We ran r²SCAN+rVV10 on Cs3Y3ZrSe8 [R-3m, rhombohedral] and found that its E above hull is 5 meV per atom, its atomisation energy per atom is 4.82 eV per atom and its crystal density is 4.67 g/cm³. We ran r2SCAN on HfPd14Al [P4/mmm, tetragonal] and found that its ΔE_f is -0.39 eV per atom. When Zr6FeCo [Amm2] is calculated with r2SCAN, the stiffness coefficient c11 is 134 GPa, the stiffness coefficient c12 is 86.4 GPa, the stiffness coefficient c13 is 82.7 GPa, the stiffness coefficient c22 is 166 GPa, the stiffness coefficient c23 is 62.1 GPa and the stiffness coefficient c33 is 139 GPa. We ran r²SCAN+rVV10 on AcCuSb2 [P4/nmm, tetragonal] and found that its mean Ac Bader volume is 26.0 Å3, its mean Cu Bader volume is 15.4 Å3 and its mean Sb Bader volume is 32.5 Å3. When CrTaNbO6 [P42nm] is calculated with HSE06, the maximum magnitude of the atomic-sphere moment μ(Cr) is 2.51 μ_B and the maximum magnitude of the atomic-sphere moment μ(Nb) is 0.42 μ_B. We ran r²SCAN+U on LaW4O12 [Im-3m, cubic] and found that its wavelength at the reflectance minimum is 500 nm and its dip reflectance is 1 %. We ran r2SCAN on Y2Ni2Zn [C2/c, monoclinic] and found that its plasma energy is 2.81 eV, its root-mean-square Fermi velocity is 3.01 ×10⁵ m/s, its product of electrical resistivity ρ and carrier mean free path λ is 20.5 ×10⁻¹⁶ Ω m², its lowest plasma frequency ω_p is 2.32 eV, its maximum plasma frequency is 3.18 eV and its ρ × λ (best axis) is 17.1 ×10⁻¹⁶ Ω m². We ran r2SCAN on La2O2(SeO4) [C2/c] and found that its bulk modulus is 109 GPa.